Computed values

* monoclinic Pb3Sb (space group No. 6): DFT (PBEsol) average of the 6 shortest interatomic distances from the Pb site 3.356 Å
* PbSiGe2 (space group P2): DFT-LDA average of the 6 shortest interatomic distances from the Pb site 2.940 Å
* monoclinic PbMoS2Se2 (space group No. 8): rev-vdW-DF2 average of the 6 shortest interatomic distances from the Pb site 2.959 Å
* monoclinic PbGeSb2TeSe4 (space group No. 8): r2SCAN meta-GGA average of the 6 shortest interatomic distances from the Pb site 3.072 Å
* Pb6SSe2Te3 (space group C2/m): DFT (PBE) average of the 6 shortest interatomic distances from the Pb site 3.177 Å
* monoclinic ordered PbS0.375Se0.625 (space group No. 12): r2SCAN meta-GGA average of the 6 shortest interatomic distances from the Pb site 3.051 Å
* monoclinic Pb2Ge2SSe7 (space group No. 8): rev-vdW-DF2 average of the 6 shortest interatomic distances from the Pb site 3.167 Å
* monoclinic PbGe4Se2Te3 (space group No. 8): DFT (PBEsol) average of the 6 shortest interatomic distances from the Pb site 3.187 Å